First-principles data

A pair made of hafnium on the zirconium site and the zirconium vacancy in monoclinic ZrO$_2$ (P2$_1$/c) was studied in PBE0 (remark: the host may rearrange around Hf_Zr–v_Zr(-1); Hf_Zr–v_Zr can rearrange into a lower defect), where its transition level above valence band (-1/-4) equals 2.39 eV.
Within r2SCAN with HSE06 band edges, nickel on the tungsten site in high-temperature La$_2$WO$_6$ (4b site (0.17, 0.73, 0.99)) (remark: further charges may be stable) is found to have a zero phonon line (electron capture at charge 0) of 2.66 eV, a relaxation energy (electron capture at charge 0) of 0.86 eV, a mean phonon energy (electron capture at charge 0) of 63 meV, a lower bound on the Huang Rhys factor (electron capture at charge 0) of 13.6, a classical barrier to nonradiative capture (electron capture at charge 0) of 0.95 eV and an emission peak if radiative (electron capture at charge 0) of 1.81 eV.